Within DFT (r2SCAN), InGaZnO4 (R3m) with Y on 11.1% of the Zn sites (1.4×10²¹ cm⁻³) (crystal with Ga and Zn in separate layers, periodic array of neutral dopants, at the undoped r2SCAN lattice, site symmetry m) (remark: not checked against measurements; the cell's shape limits the site symmetry) is found to have a mean nearest-neighbor distance of Y of 2.131 Å, a shortest nearest-neighbor distance of Y of 2.117 Å, a longest nearest-neighbor distance of Y of 2.138 Å, a displacement of Y from the lattice site of 0.00 Å and a mean nearest-neighbor distance of the replaced atom in the undoped host of 1.987 Å.